AgN₂Ti₄ [Cmcm] | r²SCAN | daylight through a 10 nm film 27 % | width of hyperbolic range 0.00 eV | mean interband ε2 from 800 to 2500 nm 41
SrZn [P6₃/mmc] | r2SCAN+rVV10 | daylight through a 10 nm film 52 % | width of hyperbolic range 0.00 eV | mean interband ε2 from 800 to 2500 nm 33